Nb4CN in P21/m, #11
functional: DFT (LDA)
calculated band gap: 0.00 eV

NiPtSi2 in Pmn21, #31
functional: DFT (LDA)
N(E) within ~0.2 eV of EF: 0.271 states/eV per atom

ordered Sc0.5Al0.5N in P-4m2, #115
functional: MACE-MPA-0 (machine-learned potential)
mixing enthalpy with respect to F-43m AlN and F-43m ScN: 115.9 meV per atom

MgCd2Se3 in P63mc, (10-10) surface, 3.8 Å film
functional: DFT (PBE)
mean nearest-neighbor separation: 2.567 Å
film thickness (nucleus to nucleus): 2.035 Å
shortest nearest-neighbor distance: 2.527 Å

ordered In0.5Al0.5P in P3m1, #156, (11-20) face, 14.0 Å film
functional: DFT (r2SCAN)
ionization energy: 5.53 eV

PtMnS4 in P2/m, #10
functional: DFT (r2SCAN)
maximum atom-resolved spin moment: 3.190 μ_B

ordered AlP0.375As0.625 in Cm, #8, neutral As_P (site 2 of 3), 32-atom cell, from the pure elements
functional: MACE-MPA-0 (machine-learned potential)
formation enthalpy: 0.24 eV

Mo3W2NbS6Se6 in P-62m, #189
functional: rev-vdW-DF2
remark: doubtful
N(E) within ~0.4 eV of EF: 0.197 states/eV per atom

beta-silicon carbide, (110) face, 9.2 Å film, hydrogen-capped
functional: rSCAN
EA: 2.93 eV

PdNi in P-3m1, #164, (10-10) face, 9.3 Å film
functional: DFT (PBE)
calculated band gap: 0.00 eV

MoW3S4Te4 in Pm, #6, As_S (site 2 of 4), 1 in 8
functional: r²SCAN+D3(BJ)
lattice constant a: 6.119 Å
lattice parameter b: 3.310 Å
c-axis length: 13.24 Å
average distance from the dopant site to its 3 nearest neighbors: 2.522 Å
relative change in mean atomic volume: -0.535 %

bismuth-I, (0001) face, 3.8 Å film
functional: DFT (PBEsol)
ionization energy: 4.71 eV